First-principles data

## the second intermediate in the aqueous cleavage of the Ga-P bond of Ga(OH)2(H2O)-PH2 (a cluster model of GaP) by H3PO4, no further explicit waters, etchant at 1 mol/L, a path on which the metal first binds the new group; at this point: with the bond whole and a new group other than water on the metal
ωB97M-V/SMD//B3LYP-D4 results
WBI of the Ga–P bond to the leaving group: 0.71
intrinsic atomic orbital partial charge on the central gallium atom: 1.22 e
IAO partial charge of the leaving phosphorus atom: 0.33 e